Computed values

| Compound | Space group | Theory | Result |
|---|---|---|---|
| C2H4N12 | #14 | r²SCAN+rVV10 | average QTAIM charge of C 1.53 e; average QTAIM charge of H 0.47 e; average QTAIM charge of N -0.41 e |
| Cs2MnBr5 | P4/mmm | r²SCAN+U+rVV10 | average QTAIM charge of Cs 0.86 e; average QTAIM charge of Mn 1.43 e; average QTAIM charge of Br -0.63 e |
| Y2Ni15Ru2 | #166 | DFT-r2SCAN | average QTAIM charge of Y 1.76 e; average QTAIM charge of Ni -0.21 e; average QTAIM charge of Ru -0.16 e |
| MgIn2(BO3)2 | #2 | DFT-r2SCAN | average QTAIM charge of Mg 1.79 e; average QTAIM charge of In 1.38 e; average QTAIM charge of B 2.40 e; average QTAIM charge of O -1.56 e |
| BaPtCl4 | I-4m2 | r²SCAN+rVV10 | average QTAIM charge of Ba 1.62 e; average QTAIM charge of Pt 0.57 e; average QTAIM charge of Cl -0.55 e |
| Ca2FeAuN | P4/mmm | DFT-r2SCAN | average QTAIM charge of Ca 1.39 e; average QTAIM charge of Fe 0.34 e; average QTAIM charge of Au -1.43 e; average QTAIM charge of N -1.69 e |
| Ba3Ta4O12 | Im-3m | DFT-r2SCAN | average QTAIM charge of Ba 1.57 e; average QTAIM charge of Ta 2.81 e; average QTAIM charge of O -1.33 e |
| La2Pt4BiSb3 | #115 | DFT-r2SCAN | average QTAIM charge of La 1.66 e; average QTAIM charge of Pt -1.12 e; average QTAIM charge of Bi 0.37 e; average QTAIM charge of Sb 0.27 e |
| TiRuPtGa | #119 | DFT-r2SCAN | average QTAIM charge of Ti 1.54 e; average QTAIM charge of Ru -0.70 e; average QTAIM charge of Pt -1.30 e; average QTAIM charge of Ga 0.46 e |
| Zr6C2NS3 | C2/m | DFT-r2SCAN | average QTAIM charge of Zr 1.78 e; average QTAIM charge of C -2.24 e; average QTAIM charge of N -1.97 e; average QTAIM charge of S -1.41 e |
| Ho6CoTe2 | P-62m | r²SCAN+rVV10 | average QTAIM charge of Ho 0.97 e; average QTAIM charge of Co -2.40 e; average QTAIM charge of Te -1.72 e |
| PtAu | #166 | DFT-r2SCAN | average QTAIM charge of Pt -0.06 e; average QTAIM charge of Au 0.06 e |
| NaLiCeF6 | #163 | DFT-r2SCAN | average QTAIM charge of Na 0.91 e; average QTAIM charge of Li 0.92 e; average QTAIM charge of Ce 2.63 e; average QTAIM charge of F -0.74 e |
| KMn(CN)3 | #14 | DFT-r2SCAN | average QTAIM charge of K 0.90 e; average QTAIM charge of Mn 1.45 e; average QTAIM charge of C 0.77 e; average QTAIM charge of N -1.55 e |
| Nb3In | P4/mmm | DFT-r2SCAN | average QTAIM charge of Nb 0.22 e; average QTAIM charge of In -0.65 e |
| Sr4Pd3Ga | Pmm2 | DFT-r2SCAN | average QTAIM charge of Sr 1.29 e; average QTAIM charge of Pd -1.43 e; average QTAIM charge of Ga -0.89 e |
| V2Ni5Ru | #55 | DFT-r2SCAN | average QTAIM charge of V 1.16 e; average QTAIM charge of Ni -0.35 e; average QTAIM charge of Ru -0.60 e |
| NiRhAu2 | #99 | DFT-r2SCAN | average QTAIM charge of Ni 0.32 e; average QTAIM charge of Rh -0.04 e; average QTAIM charge of Au -0.14 e |
| Ba6Au2I3Br | #12 | r²SCAN+rVV10 | average QTAIM charge of Ba 1.24 e; average QTAIM charge of Au -1.93 e; average QTAIM charge of I -0.90 e; average QTAIM charge of Br -0.92 e |
| SrIrF6 | #225 | DFT-r2SCAN | average QTAIM charge of Sr 1.77 e; average QTAIM charge of Ir 2.23 e; average QTAIM charge of F -0.67 e |
| BaCaAgZn | #216 | DFT-r2SCAN | average QTAIM charge of Ba 1.04 e; average QTAIM charge of Ca 1.30 e; average QTAIM charge of Ag -1.28 e; average QTAIM charge of Zn -1.06 e |
| CaPdZnSi2 | #119 | DFT-r2SCAN | average QTAIM charge of Ca 1.39 e; average QTAIM charge of Pd -0.84 e; average QTAIM charge of Zn 0.15 e; average QTAIM charge of Si -0.35 e |
| Ba2Au | Fm-3m | DFT-r2SCAN | average QTAIM charge of Ba 1.00 e; average QTAIM charge of Au -1.99 e |
| HfPtAu2 | #59 | DFT-r2SCAN | average QTAIM charge of Hf 1.98 e; average QTAIM charge of Pt -0.90 e; average QTAIM charge of Au -0.54 e |